Simulation summary

According to PBEsol, Gd2CCl in R-3m, #166 has a resistivity at 300 K (a) of 24 μΩ cm and a resistivity at 300 K (c) of 58 μΩ cm.

According to r²SCAN, Ti2AlN in R3m, #160 has a resistivity at 300 K (a) of 15 μΩ cm and a resistivity at 300 K (c) of 34 μΩ cm. When Ti2AlN (P63/mmc) is measured, the resistivity is 34.3 μΩ cm (300 K, residual resistivity ratio 2.8) and the resistivity is 25 μΩ cm (ceramic).

At the r²SCAN level, TiRhSi in Pnma, #62 shows a resistivity at 300 K (a) of 160 μΩ cm, a resistivity at 300 K (b) of 110 μΩ cm and a resistivity at 300 K (c) of 94 μΩ cm.

According to PBEsol + SOC, CaBi in P63/mmc, #194 has a resistivity at 300 K (a) of 120 μΩ cm and a resistivity at 300 K (c) of 6.7 μΩ cm.

At the PBEsol + SOC level, Ir2ZnAl in P4/mmm, #123 shows a resistivity at 300 K (a) of 4.1 μΩ cm and a resistivity at 300 K (c) of 5.0 μΩ cm.

At the r²SCAN level, TiP-type zirconium monophosphide shows a resistivity at 300 K (a) of 26 μΩ cm and a resistivity at 300 K (c) of 44 μΩ cm.

According to PBEsol + SOC, HfAsS in Immm has a resistivity at 300 K (a) of 35 μΩ cm, a resistivity at 300 K (b) of 220 μΩ cm and a resistivity at 300 K (c) of 250 μΩ cm.

At the r²SCAN level, NiPdP in P-62m, #189 shows a resistivity at 300 K (a) of 42 μΩ cm and a resistivity at 300 K (c) of 41 μΩ cm.

According to r²SCAN, Rh2ZrIn in I4/mmm has a resistivity at 300 K (a) of 59 μΩ cm and a resistivity at 300 K (c) of 5.6 μΩ cm.

According to r²SCAN, Ca2MgPd2 in Immm, #71 has a resistivity at 300 K (a) of 6.2 μΩ cm, a resistivity at 300 K (b) of 7.2 μΩ cm and a resistivity at 300 K (c) of 9.0 μΩ cm.

At the r²SCAN level, PdPtAuIn in Pmmm, #47 shows a resistivity at 300 K (a) of 8.0 μΩ cm, a resistivity at 300 K (b) of 12 μΩ cm and a resistivity at 300 K (c) of 14 μΩ cm.

At the PBEsol level, Co3Ru in P-6m2, #187 shows a resistivity at 300 K (a) of 12 μΩ cm and a resistivity at 300 K (c) of 50 μΩ cm.

According to PBEsol + SOC, Sr2Au3ZnGe4 in P-4m2 has a resistivity at 300 K (a) of 26 μΩ cm and a resistivity at 300 K (c) of 64 μΩ cm.

At the r²SCAN level, ErZn2 in Imma shows a resistivity at 300 K (a) of 22 μΩ cm, a resistivity at 300 K (b) of 30 μΩ cm and a resistivity at 300 K (c) of 36 μΩ cm.

At the PBEsol + SOC level, Ti3W in Cmcm, #63 shows a resistivity at 300 K (a) of 120 μΩ cm, a resistivity at 300 K (b) of 120 μΩ cm and a resistivity at 300 K (c) of 120 μΩ cm.

According to PBEsol, Mn2Co3Ge in P-3m1, #164 has a resistivity at 300 K (a) of 32 μΩ cm and a resistivity at 300 K (c) of 29 μΩ cm.

According to r²SCAN, TiW in Amm2, #38 has a resistivity at 300 K (a) of 34 μΩ cm, a resistivity at 300 K (b) of 22 μΩ cm and a resistivity at 300 K (c) of 31 μΩ cm.

At the r²SCAN level, Hf2V3Ni in R-3m shows a resistivity at 300 K (a) of 56 μΩ cm and a resistivity at 300 K (c) of 89 μΩ cm.

At the r²SCAN level, La2Pd2Ag in P4/mbm, #127 shows a resistivity at 300 K (a) of 62 μΩ cm and a resistivity at 300 K (c) of 46 μΩ cm.

At the r²SCAN level, La2YO3 in P-3m1, #164 shows a resistivity at 300 K (a) of 50 μΩ cm and a resistivity at 300 K (c) of 49 μΩ cm.

At the r²SCAN level, Sr2Rh4ZnAs3 in P-4m2, #115 shows a resistivity at 300 K (a) of 52 μΩ cm and a resistivity at 300 K (c) of 53 μΩ cm.

At the PBEsol level, Gd2Mg3Ni2 in Cmmm, #65 shows a resistivity at 300 K (a) of 21 μΩ cm, a resistivity at 300 K (b) of 43 μΩ cm and a resistivity at 300 K (c) of 23 μΩ cm.

According to PBEsol, Mn2Ga2Si in P-3m1, #164 has a resistivity at 300 K (a) of 36 μΩ cm and a resistivity at 300 K (c) of 39 μΩ cm.

According to PBEsol + SOC, ω-hafnium metal has a resistivity at 300 K (a) of 34 μΩ cm and a resistivity at 300 K (c) of 43 μΩ cm. Experiment gives Hf (hexagonal, P63/mmc) a resistivity of 32 μΩ cm (single crystal, in the basal plane, 273 K) and a resistivity of 32.7 μΩ cm (single crystal, along c, 273 K).